{"compound": "TaO₂H", "space_group": "P4/mmm", "method": "DFT-LDA", "theoretical band gap [eV]": 1.26}